DFT-PBE run on Ag3Ni in No. 221, (111) facet, thickness t = 9.2 Å finished: E_surf = 0.88 J/m2
PBE0@PBE run on Ga2TeSe in No. 164, atomically thin sheet, 3 monolayers (remark: doubtful) finished: ionisation energy = 5.42 eV
DFT-PBE run on CoNiSi4 in C2/m, (100) surface, 12.4 Å film finished: E_surf = 1.31 J/m2
PET-OMAD-S (machine-learned potential) run on SnGe in No. 216, (110) facet, 4.4 Å slab, dangling bonds saturated with H finished: surface formation energy with respect to the bulk and H2 molecules = 0.402 J/m2
RPBE run on rutile GeO2 in No. 136, (100) facet, thickness t = 8.8 Å (remark: doubtful: it includes the strain energy of another functional's geometry) finished: E_surf = 0.44 J/m2
PBE0@PBE run on GeSiO4 in No. 7, (010) facet, thickness t = 15.3 Å finished: calculated lowest direct band-gap energy E_dir = 4.216 eV
DFT (r2SCAN) run on baddeleyite-type NbNO in No. 14, (010) facet, thickness t = 10.0 Å finished: ionisation energy = 3.11 eV
DFT (r2SCAN) run on Zr2AlC MAX phase in P63/mmc, B substituting for C, 1 in 8 finished: density of states within about 0.4 eV of the Fermi energy = 0.385 states/eV per atom
SCAN run on InAgS2 in No. 33, (010) facet, thickness t = 16.3 Å finished: ionisation energy = 6.02 eV
optB88-vdW run on CuAgO in No. 95 finished: V/N = 15.9 Å³/atom
DFT-PBEsol run on NbTaAsP in No. 44 finished: density of states within about 0.2 eV of the Fermi energy = 0.163 states/eV per atom, ⟨v_F⟩ = 3.522 10⁵ m/s
DFT (r2SCAN) run on K2H4PN in No. 6 finished: CBM effective mass = 0.45 m₀
RPBE run on ZrBaO2 in No. 160, (11-20) facet, thickness t = 7.5 Å finished: calculated VBM–CBM gap = 0.00 eV
HSE06@PBE run on SnHf2S3Se3, atomically thin sheet finished: electron affinity = 5.17 eV
DFT (r2SCAN) run on HfNi2Si2 in I4/mmm, (100) surface, 9.3 Å film finished: E_surf = 2.42 J/m2
DFT-PBE run on ZrYbSi2 in No. 38, (010) facet, thickness t = 6.1 Å finished: work function Φ = 3.69 eV